Calculated properties

| Crystal | Symmetry | System | Functional | Remark | Result |
|---|---|---|---|---|---|
| (101) CaRuB surface | P4/nmm, no. 129 | 10.6 Å slab | mBEEF | - | E_vac − EF 4.0 eV |
| V3Te2 | I4/mmm, no. 139 | neutral missing tellurium atom, 25-atom simulation cell | r2SCAN+D3(BJ) | - | mean outward relaxation of the nearest neighbours around the defect 0.042 Å; largest displacement of a host atom 0.248 Å |
| V4CrFe3 | P4/mmm, no. 123 | - | PBEsol+DMFT | - | largest persistent d-electron local moment in the paramagnet 0.726 μB; highest instantaneous on-site magnetic moment of the d electrons 1.870 μB |
| SrCa5HfO8 | Immm | - | hybrid DFT (HSE06) | doubtful: it includes the strain energy of another functional's geometry | ΔH_mix relative to Sr6HfO8 (Fm-3m) and Ca6HfO8 (Fm-3m) 14.01 meV per atom |
| NaScIn2Cl6 | R3, no. 146 | magnesium substituting for indium (site 2 of 2), 1 of 8 replaced | HLE17 | - | net spin magnetization integrated over the cell 1 μB; maximum local spin moment 0.293 μB |
| Zr6C2N | P42/mnm | (001) surface, 10.0 Å film | HISS | - | theoretical electronic band gap 0.0 eV |
| Ga4NAs2Sb | I-42m, no. 121 | germanium substituting for nitrogen, 1 of 4 replaced | DFT (PBEsol) | - | energy of substitution 1.1 eV |
| (110) Ru4PdSi5 surface | P4/mmm, no. 123 | 6.2 Å slab | HISS | - | density of states within about 0.2 eV of the Fermi energy 0.284 states/eV per atom |
| (110) Ca2V2O7 surface | C2/m, no. 12 | 16.7 Å slab | HISS | - | ionization potential (IP) 8.5 eV |
| (010) AgSbTe2 surface | C2/m, no. 12 | 4.3 Å slab | GAM | - | electron affinity χ 3.5 eV |
| AuGeAs2 | I-42d, no. 122 | gallium substituting for gold, 1 of 8 replaced | DFT (PBEsol) | - | energy of substitution -0.9 eV |
| (001) ordered Ta0.8Nb0.2 surface | I4/m, no. 87 | 11.5 Å slab | HISS | - | theoretical electronic band gap 0.0 eV |